Crystal  Space group  Theory  Voigt–Reuss–Hill shear modulus [GPa]  Young's modulus (Voigt–Reuss–Hill average) [GPa]  Elastic constant C11 [GPa]  Elastic constant C12 [GPa]  Elastic constant C13 [GPa]  Elastic constant C33 [GPa]
NiMgZn₂ intermetallic  P4/mmm  PET-OMat-S (machine-learned potential)  31.83  84.69  100.8  89.87  71.65  90.61